DFT results

We ran HSE06 on r2SCAN geometries on an O atom (bonded to 1 In and 3 Zn; 2.97 Å from the defect) at an O vacancy (charge +2; the missing O was bonded to 2 In and 2 Zn; nearest metals Zn at 2.1 Å, Zn at 2.5 Å, In at 2.5 Å, Zn at 2.9 Å and In at 2.9 Å) in amorphous oxide of In and Zn in the atomic ratio 1:3 (remark: such values missed their lab check; a learned potential made the glass; includes a lasting rearrangement of the glass) and found that its nuclear quadrupole coupling constant C_Q of ¹⁷O is -2.00 MHz.
When interstitial H in amorphous InGaZnO4 of low density (5.53 g/cm³) (168-atom sample no. 8) is calculated with r2SCAN + transition-state theory (remark: a learned potential made the glass; the activation energy is too high, to judge by measurements), the lg(D / cm² s⁻¹) at 100 °C for q = +1 is -17.8, the lg(D / cm² s⁻¹) at 200 °C for q = +1 is -14.3, the lg(D / cm² s⁻¹) at 300 °C for q = +1 is -12.0 and the lg(D / cm² s⁻¹) at 400 °C for q = +1 is -10.4.
When a 6-atom niobium cluster supported on clean CoSi₂(111) with Si-Co-Si trilayer termination (adsorbed without reacting with the surface) is calculated with r2SCAN+rVV10 (remark: this method missed its lab check; a larger cell may hold a lower, longer shape; the flat form isn't level), the energy change on going from the flat-lying to the heaped or upright form is -0.01 eV.
We ran r2SCAN on an O atom (bonded to 2 Ga and 1 Zn; 2.20 Å from the defect) at an O vacancy holding one H (charge +1; as H on metal; the missing O was bonded to 2 Ga and 1 Zn; nearest metals Ga at 1.9 Å, Zn at 2.0 Å, Ga at 2.5 Å, Ga at 2.5 Å and Zn at 3.5 Å) in amorphous oxide of Ga and Zn in the atomic ratio 2:1 (remark: such values missed their lab check; a learned potential made the glass; includes a lasting rearrangement of the glass) and found that its nuclear quadrupole coupling constant C_Q of ¹⁷O is 4.78 MHz and its quadrupolar asymmetry is 0.45.
We ran HSE06 on r2SCAN geometries on a-SiOₓ with x = 1.75 and one extra Rh atom (charge state 0, averaged over cells) (remark: not checked against measurements; the glass is a bond-switching model) and found that its diffusion barrier for 10 Å of travel starting at the global-minimum site is 1.87 eV.
When oxygen-site sulfur (S_O) in rutile tin dioxide (charge +1, spin 1/2, about C2v symmetry, nucleus: Sn with 6 O at 2.06 to 2.10 Å, 3.75 Å from the atom with the most spin, mean of 2 alike) is calculated with DD-PBE0 on HSE06 geometries (remark: this charge is never the stable one), the net unpaired spin inside the atomic Voronoi polyhedron is 0.000 electrons.
We ran optB88-vdW on rev-vdW-DF2 geometries on an ordered monolayer of the phosphonic acid C8H19O3P (R-PO(OH)2 → RPO3* + H2, R = octyl) on clean Rh(111) (remark: this kind of calculation missed its lab check) and found that its coverage Γ of lowest E per molecule (tested at 3.22, 4.02 and 4.6) is 4.02 molecules/nm².
We ran r2SCAN on a pair of substitutional titanium (replacing molybdenum) and interstitial boron atoms in Mo (molybdenum) (Im3̄m) (cell with 108 lattice sites, defect–defect distance 3.50 Å, 2 bridging host atoms, B 6-fold coordinated to Mo) (remark: not checked against measurements; the interaction reaches far, so further shells and periodic images may matter) and found that its binding energy Eb (positive values indicate an attractive interaction) is 0.072 eV.
When the reaction Ir(acac)3* → Ir(acac)2* + acac* on Ir(111) precovered with 3.7 CO per nm² (1.61 nm² cell, acac: acetylacetonate) is calculated with r2SCAN+rVV10//rev-vdW-DF2 (remark: the same calculation in rev-vdW-DF2 missed its lab check on clean surfaces' barriers; the clean surface was searched harder than the layer; DFT didn't follow the whole path; the clean surface's value is doubtful), the TS energy shift, covered minus clean surface, gas-referenced is 0.48 eV.
We ran r2SCAN on a lithium–silicon defect pair (Liᵢ–Si_As) in zinc-blende gallium arsenide (F4̄3m) (charge 0, C3v symmetry, local vibrational mode: the highest of 4, shared by the defect's Si and Li) and found that its isotope shift Δω of the harmonic mode frequency for the ⁶Li defect relative to the ⁷Li defect is 14.6 cm⁻¹ and its ²⁸Si→³⁰Si isotope shift of the harmonic frequency for the defect's Si atom is -8.5 cm⁻¹.
We ran HSE06 on r2SCAN geometries on CdTe:Sb (F-43m, N_Sb = 9.0×10²⁰ cm⁻³, 6.25% of Te sites) (periodic dopant array, charge state q = 0, cell fixed to the undoped r2SCAN+rVV10 lattice, no SOC) (remark: not checked against measurements) and found that its M_rms·V_cell for dopant scattering of holes (q = 0.68 Å⁻¹, states 0.19 eV from Ev) is 180 eV Å³.
We ran transition-state theory on rev-vdW-DF2//r2SCAN+rVV10 on the reaction O-H* + ZrCp(NMe2)3 → O-Zr(NMe2)3* + CpH (first ligand exchange) on α-cristobalite SiO₂(101) with a single-silanol surface concentration of 4.9 × 10¹⁴ cm⁻² (1.63 nm² surface cell) (remark: r2SCAN+rVV10 missed its lab check on barriers; a barrierless path may exist; a higher saddle may lie on the way) and found that its log10 k for the surface reaction of the adsorbed reactant (k in s⁻¹, 100 °C) is 4.1, its log10 k for the surface reaction of the adsorbed reactant (k in s⁻¹, 200 °C) is 6.1, its log10 k for the surface reaction of the adsorbed reactant (k in s⁻¹, 300 °C) is 7.4 and its log10 k for the surface reaction of the adsorbed reactant (k in s⁻¹, 400 °C) is 8.3.
We ran r2SCAN on one Ar atom captured by the Si monovacancy in TiSi₂ (titanium disilicide) (Fddd) (Ar coordinated by 5 Ti and 9 Si) (remark: not checked against measurements; the small cell strains the interstitial, raising its energy) and found that its interstitial Ar–vacancy binding energy without zero-point correction (positive = attractive) is 4.59 eV and its vacancy trapping energy of interstitial argon with zero-point correction (positive when trapping is favorable) is 4.59 eV.
We ran LDA on r2SCAN+rVV10 geometries on a free-standing (111) film of 6 cation layers cut from polar orthorhombic (Pca21) ZrO2 (polar axis c, with 1 × (OH⁻ added on the positive face and H⁺ added on the negative face), doped with 1 Ti for Zr per 46 Å² cell, dopants in the outermost cation layer at the polarization's negative face) (remark: the same calculation in r2SCAN+rVV10 missed its lab check) and found that its E_seg (vs. middle of the film, negative = favorable) is -0.219 eV per Ti.
When a surface O atom (bonded to 3 Hf, and to Hf of the adsorbate; 1.1 Å below the adsorbate-free surface's top heavy atom) beside intact adsorbed Hf(OtBu)4 on surface-hydroxylated m-HfO₂(1̄11) (2.3 OH_t and 2.3 OH_br per nm²) (at a coverage of 0.57/nm²) is calculated with r2SCAN+rVV10, the minimum O–Hf bond length is 2.22 angstrom, the maximum bond distance r_max(O–Hf) is 2.30 angstrom and the substrate–adsorbate bond distance d(O–Hf) is 2.21 angstrom.
We ran r2SCAN+rVV10 with HSE06 band edges on bismuth-site silicon (Si_Bi) in BiSbTe₃ (P2/m) (atomically ordered alloy, growth limit most favourable to defect formation, silicon and bismuth chemical potentials of -0.42 and -0.67 eV, respectively, measured from the elements) (remark: an unsure finite-size correction; not checked against measurements) and found that its defect formation energy of the +1 charge state for EF at the valence band edge is 1.03 eV, its defect formation energy of the -1 charge state for EF at the valence band edge is 1.16 eV and its formation energy (EF = Eg/2) is 0.85 eV.